Computed values

Formula  Space group  System  Theory  Result
AgSn4Sb5  I4/mmm  -  r2SCAN  cell parameter a 4.297 Å; unit-cell parameter c 30.16 Å
Sb2SnTe4  No. 166  substitutional thallium impurity at the tin site, substituted fraction x = 1/4  r²SCAN+rVV10  cell parameter a 4.328 Å; unit-cell parameter c 41.83 Å; average nearest-neighbor distance at the 6-coordinate dopant site 3.198 Å; per-atom volume change ΔV/V_0 -0.822 %
Pt2B  Pnnm  -  r2SCAN  cell parameter a 4.257 Å; unit cell dimension b 5.628 Å; unit-cell parameter c 3.277 Å; crystallographic density D_x 16.96 g/cm³; mean NN distance 2.155 Å; minimum distance between any two atoms 2.155 Å
AlAsGa5Sb5  No. 156  -  r2SCAN  cell parameter a 4.278 Å; unit-cell parameter c 21.16 Å
ordered In0.6Ga0.4As0.4Sb0.6  No. 160  substitutional nitrogen impurity at the arsenic site (next to 4 In), substituted fraction x = 1/8  r2SCAN  cell parameter a 4.351 Å; unit-cell parameter c 53.31 Å; average nearest-neighbor distance at the 4-coordinate dopant site 2.278 Å; per-atom volume change ΔV/V_0 -2.837 %
La3O6Sc  No. 38  -  HSE06  cell parameter a 3.892 Å; unit cell dimension b 9.420 Å; unit-cell parameter c 8.515 Å
MoSe4V  No. 6  -  r²SCAN+D3(BJ)  cell parameter a 5.762 Å; unit cell dimension b 3.311 Å; unit-cell parameter c 6.567 Å; crystallographic density D_x 6.420 g/cm³; mean NN distance 2.485 Å; lattice angle β of the conventional cell 107.2 °
antifluorite GeMg2  -  substitutional indium impurity at the magnesium site, substituted fraction x = 1/16  r2SCAN  cell parameter a 6.377 Å; average nearest-neighbor distance at the 4-coordinate dopant site 2.801 Å; per-atom volume change ΔV/V_0 1.088 %